DFT results

- amorphous InGaZnO₄ bearing 6.9 OH groups per square nanometer, Ta atom (in C8H20N2OTa; bonded to 2 N and O, and to 3 O of the surface) of the adsorbed product of the step O-Ta(NtBu)(NEt2)2* + H2O → O-Ta(NtBu)(NEt2)(OH)* + HNEt2 (earlier: Ta(NtBu)(NEt2)3 binds at O-H and loses NEt2 as HNEt2), areal coverage of 0.86 per square nanometer: r2SCAN+rVV10 (remark: one small patch, and a learned potential made the glass; the surface is metastable, as it has a lower form; the product may have lower forms) shortest Ta-N bond distance 1.79 angstrom, longest Ta-N bond distance 1.98 angstrom, tantalum–oxygen bond length 2.16 angstrom, shortest adsorbate–surface Ta–O distance 2.07 angstrom, largest Ta(adsorbate)–O(surface) bond distance 2.26 angstrom, height relative to the topmost heavy atom of the surface before adsorption 0.5 angstrom
- bare, distorted (100) surface of cubic TaN, surface Ta atom (bonded to 5 N, and to C of the adsorbate; 0.6 Å below the adsorbate-free surface's top heavy atom; one of 2 alike) beside reacted CF (split into C (on N and Ta) and F (on Ta)), areal coverage of 0.65 per square nanometer: r2SCAN+rVV10 (remark: the thin slab distorts; the surface is metastable, as it has a lower form; other products may be lower) shortest Ta-N bond distance 2.05 angstrom, longest Ta-N bond distance 2.30 angstrom, tantalum–carbon bond distance to the adsorbate 2.35 angstrom